Computed values

Calculations on Ir2MnTa [P4/mmm] with PBEsol yield a unit-cell parameter a of 3.873 Å, a c of 3.763 Å, a density ρ of 18.24 g/cc, an avg. NN distance r_NN of 2.700 Å and an average distance between Ir and its 12 nearest neighbours of 2.713 Å.

Calculations on CuSSb [Pmn21] with PBEsol yield a unit-cell parameter a of 3.658 Å, a unit cell dimension b of 5.122 Å, a c of 6.073 Å, a density ρ of 6.344 g/cc and an avg. NN distance r_NN of 2.410 Å.

Calculations on strontium stannate (SrSnO3) [Cmcm] (-0.8% [100] uniaxial strain) with r2SCAN yield a unit-cell parameter a of 3.162 Å, a unit cell dimension b of 10.80 Å, a c of 7.711 Å, a density ρ of 6.415 g/cc, an avg. NN distance r_NN of 2.166 Å and a shortest Sr nearest-neighbour distance of 2.487 Å. Experiment gives unstrained SrSnO3 (perovskite, Pnma) a density of 6.434 g/cm³ (from unit-cell volume).

Calculations on 1T-titanium disulfide [P-3m1] (+2% [11-20] uniaxial strain) with r2SCAN+D3(BJ) yield a unit-cell parameter a of 3.411 Å, a c of 5.676 Å, a density ρ of 3.214 g/cc, an avg. NN distance r_NN of 2.409 Å, a shortest Ti nearest-neighbour distance of 2.409 Å and a maximum first-shell Ti–neighbour separation r_max of 2.428 Å. When unstrained TiS2 (hexagonal, P-3m1) is measured, the density is 3.22 g/cm³. When unstrained TiS2 (trigonal C6, P-3m1) is measured, a = 3.41, c = 5.69 Å (298 K).

Calculations on high-temperature hexagonal barium aluminate with r2SCAN yield a unit-cell parameter a of 5.204 Å, a c of 8.894 Å, a density ρ of 4.065 g/cc, an avg. NN distance r_NN of 1.910 Å, a shortest Ba nearest-neighbour distance of 2.886 Å and a maximum first-shell Ba–neighbour separation r_max of 3.004 Å. When it is measured, a = 5.224, c = 8.795 Å. When BaAl2O4 (P63) is measured, the density is 3.99 g/cm³.

Calculations on GaSc3 [I4/mmm] with PBEsol yield a unit-cell parameter a of 4.211 Å, a c of 9.162 Å, a density ρ of 4.183 g/cc and an avg. NN distance r_NN of 2.978 Å.

Calculations on Mg3PbSeTe3 [Pmm2] with r2SCAN yield a unit-cell parameter a of 4.655 Å, a unit cell dimension b of 9.094 Å, a c of 6.622 Å, a density ρ of 4.394 g/cc and an avg. NN distance r_NN of 2.734 Å.

With r2SCAN, we obtain for Ga2InP2Sb [Cm] a unit-cell parameter a of 18.04 Å, a unit cell dimension b of 4.113 Å, a c of 8.283 Å, a density ρ of 4.872 g/cc, an avg. NN distance r_NN of 2.462 Å and a lattice parameter β (conventional cell) of 103.7 degrees.